{"formula": "YCu4", "sg": "I4/mmm", "case": "(001) surface, 8.9 Å film", "xc": "HSE06", "density of states within about 0.2 eV of the Fermi level [states/eV per atom]": 0.464}
{"formula": "Hf4Fe", "sg": "#87", "xc": "MGGAC", "density of states within about 0.2 eV of the Fermi level [states/eV per atom]": 0.908, "spin polarisation near the Fermi level [%]": 1.37, "largest spin moment on one atom [μB]": 0.984}